An O atom (bonded to 1 Ga and 2 Zn; 3.26 Å from the defect) at an O vacancy (charge +2; the missing O was bonded to 1 Ga and 2 Zn; nearest metals Zn at 1.9 Å, Ga at 2.1 Å, Zn at 2.6 Å, Zn at 2.8 Å and Zn at 3.3 Å) in InGaZnO₄ with an amorphous structure was studied in HSE06 on r²SCAN geometries (remark: such values missed their lab check; a learned potential made the glass), where its nuclear quadrupole coupling constant C_Q of ¹⁷O equals 4.78 MHz.

the Al adatom on Al/Ta-terminated D022 Al3Ta(112) (ideal, unreconstructed surface) was studied in RPBE + transition-state theory with r²SCAN vibrations (remark: the same calculation in r2SCAN missed its lab check on pure metals' adatoms; uses lower magnetic states in which it wasn't relaxed), where its log10 D_defect (cm²/s) at 300 °C, ∥ [11-1] equals -3.8, its log10 surface mass diffusivity δD [cm³/s], stoichiometric crystal, [11-1] direction, 100 °C equals -20.1, its log10 surface mass diffusivity δD [cm³/s], stoichiometric crystal, [11-1] direction, 300 °C equals -16.5 and its log10 surface mass diffusivity δD [cm³/s], stoichiometric crystal, [11-1] direction, 400 °C equals -15.5.

Ta_{Si} in β-silicon nitride (spin state with total moment 0 μB for defect charge -1 and 1 μB for defect charge -2) was studied in DD-r²SCAN (remark: the spin is unsure; such values missed their lab check), where its photoluminescence linewidth at 0 K for recombination of a valence-band hole with the defect in charge state -2 equals 0.53 eV.

Within r²SCAN ΔSCF, the O atom (of those within 4 Å) whose 1s level changes most at an O vacancy (charge +2) in In-Ga-Zn oxide (amorphous, 3:1:1 metal atomic ratio) (remark: not checked against measurements; a learned potential made the glass; without the cell's charged background, about 0.2 eV higher per unit of positive charge; some sites aren't minima in HSE06; some sites include a lasting rearrangement of the glass) is found to have an average O 1s chemical shift from the mean oxygen binding energy in the defect-free film (16 sites) of 0.44 eV, an O 1s BE shift vs. the defect-free film's O mean (lowest of 16 sites) of -0.32 eV, a highest O 1s core-level shift among 16 sites, relative to the mean O 1s binding energy of the defect-free film of 1.05 eV, an O 1s core-level binding energy shift relative to the O average in the defect-free film, averaged over the 3 sites bonded to 2 In and 1 Ga of 0.57 eV and a mean O 1s core-level binding-energy shift over the 3 sites bonded to 3 In (relative to the O mean in the defect-free film) of 0.15 eV.

gaseous MgF2 (name: magnesium difluoride) was studied in PBE0-D3(BJ)//ωB97X-D3(BJ) (remark: not checked against measurements), where its adiabatic ionization energy (AIE) equals 12.44 eV, its vertical electron affinity equals 0.47 eV, its adiabatic electron affinity equals 0.83 eV and its anion vertical detachment energy equals 1.47 eV.

Within transition-state theory on PBEsol, a single Ru adatom on Ru(0001) with a quarter monolayer of N (remark: not checked against measurements; functionals disagree on its spin; the added element's arrangement is assumed; the prefactor is assumed, and may be tenfold off) is found to have an adatom hop rate per path along the easy diffusion direction at 25 °C of 1.4e+08 s⁻¹, an adatom hop rate per path along the easy diffusion direction at 100 °C of 1.5e+09 s⁻¹, an adatom hop rate per path along the easy diffusion direction at 250 °C of 2.4e+10 s⁻¹ and an adatom hop rate per path along the easy diffusion direction at 400 °C of 1.2e+11 s⁻¹.

Va_{O} in rutile germanium dioxide (P4₂/mnm) (charge +1, spin 1/2, about C2v symmetry, nucleus: Ge with 5 O at 1.78 to 1.85 Å, 3.7 Å from the atom with the most spin) was studied in HSE06 (remark: this charge is never the stable one; the isotropic part lacks core polarization), where its isotropic ⁷³Ge hyperfine constant equals -13.6 MHz and its uniaxial part (A∥ − A_iso)/2 of the Ge-73 hyperfine tensor equals -1.05 MHz.

Within r²SCAN, an O atom (bonded to 1 In, 1 Ga and 1 Zn; 2.37 Å from the defect) at an O vacancy holding two H (charge 0; as two H on metals; the missing O was bonded to 3 In; nearest metals In at 2.1 Å, In at 2.1 Å, In at 2.1 Å, Ga at 3.2 Å and Zn at 3.7 Å) in In-Ga-Zn oxide (amorphous, 1:2:1 metal atomic ratio) (remark: such values missed their lab check; a learned potential made the glass) is found to have a nuclear quadrupole coupling constant C_Q of ¹⁷O of 5.44 MHz and a η_Q of 0.83.